We ran optB88-vdW//r2SCAN+rVV10 on the reaction O-H* + HfCl4 → O-HfCl3* + HCl at a full inhibitor layer of (tert-butyl)(dimethylamino)dimethylsilane (bound by SiMe2(tBu)(NMe2) + H* → SiC6H15* + C2H7N; 2.1 per nm²) on a-SiO2 with an OH site density of 4.1 sites/nm² (simulation cell cross-section 1.45 nm²) (remark: not checked against measurements; one patch of a glass that a learned potential made; the slab has a lower form) and found that its transition-state energy (relative to the separated reactants) is -0.07 eV, its activation barrier (from the adsorbed state) is 0.80 eV, its shift of the transition-state energy by the inhibitor (inhibited less uninhibited surface, each at its best site) is 0.63 eV, its reaction energy (from the separated reactants to the adsorbed products) is -0.28 eV and its reaction energy (from the separated reactants to the separated products) is -0.08 eV.